DFT results

compound	symmetry	theory	remark	E_mix (ref. Ti₃CoIr₂Al₆ and Nb₃CoIr₂Al₆, both Cmmm) [meV/atom]
Al₆Ir₂CoNb₂Ti	Cmmm	SCAN	doubtful: it includes the strain energy of another functional's geometry	-13.52
Al₆Ir₂CoNbTi₂	Amm2	SCAN	doubtful: it includes the strain energy of another functional's geometry	-12.10